Computed values

r²SCAN predicts that Sc2MgNb intermetallic (P4/mmm) has a worst-axis resistivity scaling figure of merit ρ0 × λ of 15.5 ×10⁻¹⁶ Ω m².